compound	space group	system	functional	remark	resistivity at 295 K for a film thickness of 5 nm [μΩ cm]	resistivity at 295 K for a film thickness of 10 nm [μΩ cm]	resistivity at 295 K for a film thickness of 20 nm [μΩ cm]
ε-NiIn	P6/mmm, no. 191	(10-11) top surface, current along [-12-10], single crystal with fully diffuse surfaces	r²SCAN + a Boltzmann size-effect model	not checked against measurements; its bulk resistivity comes from a calculation that missed its lab check	69.1	48.3	36.2